When CaY5Ru4 (space group P4/mmm) is calculated with r²SCAN, the spectral reflectance R(λ) at 450 nm is 37 %, the spectral reflectance R(λ) at 550 nm is 45 %, the spectral reflectance R(λ) at 633 nm is 50 % and the spectral reflectance R(λ) at 650 nm is 51 %.
We ran r²SCAN on hexagonal RuScY (space group P-62m, no. 189) and found that its elastic stiffness constant C11 is 135 GPa, its elastic stiffness constant C12 is 71.8 GPa, its elastic stiffness constant C13 is 81.4 GPa, its elastic stiffness constant C33 is 119 GPa and its elastic stiffness constant C44 is 37.7 GPa.
When orthorhombic Ta2GaF11 (space group Ibam, no. 72) is calculated with r2SCAN shifted to the HSE06 gap, the direct optical absorption onset E_onset at 1 μm⁻¹ is 4.64 eV, the computed absorption onset relative to the band gap is 0.13 eV, the direct optical absorption onset E_onset at 10 μm⁻¹ is 4.87 eV, the direct contribution to the absorption coefficient at 589 nm is 0.00 per μm and the η_max of an ideal 0.5 μm thick solar cell (direct transitions only) is 0.0 %.
When tetragonal In2Ba4Te2Se5 (space group P4/mbm, no. 127) is calculated with r2SCAN+rVV10 shifted to the HSE06 gap, the static index of refraction (electronic only) is 2.51, the optical dielectric constant is 6.30, the refractive index at 589 nm is 2.71, the birefringence Δn at long wavelengths is 0.109, the optical anisotropy Δn (589 nm) is 0.137 and the direct optical absorption onset E_onset at 1 μm⁻¹ is 2.95 eV.
When monoclinic RhTi2Si2 (space group C2/m, no. 12) is calculated with r²SCAN, the mean ε2 over 800–2500 nm (interband only, no Drude term) is 34.
When Cs2KGa3F12 (space group R-3m) is calculated with r²SCAN, the Cs 5p electron count per atom (filled states) is 5.9, the VBM-referenced center of mass of the occupied Cs 5p partial DOS is -4.03 eV, the K 3p electron count per atom (filled states) is 6.0, the VBM-referenced center of mass of the occupied K 3p partial DOS is -8.80 eV, the Ga 4s electron count per atom (filled states) is 0.4 and the VBM-referenced center of mass of the occupied Ga 4s partial DOS is -4.99 eV.
We ran r²SCAN on orthorhombic InLa2LiS5 (space group Cmc21, no. 36) and found that its formation energy from the elements is -1.87 eV per atom.
When Mg7Au2In (space group I4/mmm) is calculated with r²SCAN, the free-carrier plasma frequency is 6.13 eV, the √⟨v_F²⟩ is 9.67 ×10⁵ m/s, the ρλ is 13.1 ×10⁻¹⁶ Ω m², the minimum plasma frequency is 5.36 eV, the max. plasma freq. is 6.48 eV and the resistivity scaling figure of merit ρλ for the best axis is 11.6 ×10⁻¹⁶ Ω m².
When Sr2GaAsSe5 (space group Cmc21) is calculated with r2SCAN+rVV10, the electron density-of-states effective mass is 0.96 m₀, the effective density of states in the conduction band at 300 K is 2.4e+19 per cm³, the CB1–CB2 separation is 0.00 eV, the effective mass of a hole (m*_h) is 0.53 m₀, the m_h* (DOS) is 1.5 m₀ and the hole effective density of states (Nv) at 300 K is 4.4e+19 per cm³.
When Co2Ir (space group Cm) is calculated with r²SCAN (remark: metallic, and in good metals electrons carry most of the heat), the bulk/shear modulus ratio is 2.18, the longitudinal wave speed c_L is 5.47 km/s, the transverse elastic wave velocity v_t is 2.92 km/s, the average elastic wave velocity v_m is 3.26 km/s, the characteristic Debye temperature Θ is 422 K and the theoretical minimum κ_L is 1.2 W/(m·K).
When ZnInAlO4 (space group Cmcm) is calculated with r²SCAN, the mean atoms-in-molecules (AIM) charge on Zn is 1.30 e, the mean atoms-in-molecules (AIM) charge on In is 2.00 e, the mean atoms-in-molecules (AIM) charge on Al is 2.55 e and the mean atoms-in-molecules (AIM) charge on O is -1.46 e.
We ran r2SCAN+rVV10 on FeNb3Te6 (space group P6322) and found that its net magnetic moment μ is 0.00 Bohr magnetons per atom.